beta-gallia [C2/m, no. 12], Ge(Ga)–Ca(Ga) pair / HSE06 (remark: shallow levels aren't counted) / highest stable q: 1 e / minimum stable charge: 0 e
CsTbZnSe3 [Cmcm, no. 63], Tb(Cs) / r²SCAN+rVV10 with HSE06 band edges (remark: further charges may be stable; 4f levels left out) / trap level Et − Ev (2+/0): 2.01 eV / trap depth Ec − Et (2+/0): 0.98 eV / trap level Et − Ev (0/−): 2.44 eV / trap depth Ec − Et (0/−): 0.55 eV
(001)-oriented CaP4 surface [P21/c, no. 14], outermost layer half a plane of P, subsurface P and P, from the bulk band edges / HSE06 / ionization potential (IP): 5.51 eV
MoTe2 [P63/mmc] / r²SCAN+rVV10 / E_exf: 22.8 meV/Å^2 / exfoliation energy per atom: 83 meV per atom / monolayer ionization energy: 5.08 eV / electron affinity EEA of the free-standing monolayer: 3.91 eV
CrPSe4 [C2/m, no. 12] / HSE06 / calculated monolayer bandgap Eg: 1.38 eV
Zn2GeSiN4 [P21, no. 4], v(Si), host decomposition products as atomic reservoirs / r²SCAN with HSE06 band edges (remark: further charges may be stable) / defect formation energy ΔHD,q (q = +2, EF = EV): 3.60 eV / defect formation energy ΔHD,q (q = +1, EF = EV): 5.12 eV / defect formation energy ΔHD,q (q = 0, EF = EV): 7.26 eV / defect formation energy ΔHD,q (q = -1, EF = EV): 10.14 eV / defect formation energy ΔHD,q (q = -2, EF = EV): 12.90 eV / defect formation energy ΔHD,q (q = -3, EF = EV): 16.22 eV
LiVO2(TeO3) [P212121, no. 19], Co(Li), growth conditions most conducive to defect formation / r²SCAN with HSE06 band edges (remark: further charges may be stable) / defect formation energy ΔHD,q (q = +4, EF = EV): -5.31 eV / defect formation energy ΔHD,q (q = +3, EF = EV): -4.06 eV / defect formation energy ΔHD,q (q = +2, EF = EV): -3.21 eV / defect formation energy ΔHD,q (q = +1, EF = EV): -2.19 eV / defect formation energy ΔHD,q (q = 0, EF = EV): 0.54 eV
Cs2LiScCl6 [R-3m, no. 166], v(Li) / r²SCAN+rVV10 with HSE06 band edges (remark: further charges may be stable) / no. of unpaired electrons for defect charge 0: 1 / no. of unpaired electrons for defect charge -1: 0.00